Calculated properties

orthorhombic Sc2HfPt3 (No. 71) by r²SCAN -> mean interband ε2 from 800 to 2500 nm 30
trigonal TlPdTeO6 (No. 163) by r²SCAN -> mean interband ε2 from 800 to 2500 nm 7.4
monoclinic KAg2Sb2 (No. 12) by r2SCAN+rVV10 -> mean interband ε2 from 800 to 2500 nm 6.1
orthorhombic Pd3Au2Ge (No. 65) by r²SCAN -> mean interband ε2 from 800 to 2500 nm 36
tetragonal Hf3Co2Rh (No. 123) by r²SCAN -> mean interband ε2 from 800 to 2500 nm 26
Ba2MgPt3Sb4 (P-4m2) by r2SCAN+rVV10 -> mean interband ε2 from 800 to 2500 nm 24
tetragonal ThAsS (No. 129) by r²SCAN -> mean interband ε2 from 800 to 2500 nm 6.4
Hf2ZrSnN (Cmcm) by r²SCAN -> mean interband ε2 from 800 to 2500 nm 31
orthorhombic LaFe2C2 (No. 70) by r²SCAN -> mean interband ε2 from 800 to 2500 nm 32
tetragonal Mg3Au13 (No. 99) by r²SCAN -> mean interband ε2 from 800 to 2500 nm 50
Nb3SiB (Cmcm) by r²SCAN -> mean interband ε2 from 800 to 2500 nm 40
orthorhombic TiPd2 (No. 71) by r²SCAN -> mean interband ε2 from 800 to 2500 nm 22
Ti3Ta2B6 (Cmmm) by r²SCAN -> mean interband ε2 from 800 to 2500 nm 26
tetragonal ScAlGe2 (No. 139) by r²SCAN -> mean interband ε2 from 800 to 2500 nm 48
tetragonal LaBi2Sb (No. 123) by r2SCAN+rVV10 -> mean interband ε2 from 800 to 2500 nm 38
tetragonal LaNiRhGaSb (No. 129) by r²SCAN -> mean interband ε2 from 800 to 2500 nm 30